Computed values

Sc3AlIn2N6 in No. 157, keeping the Ga3AlIn2N6 lattice by LDA => electron band mass 0.29 m₀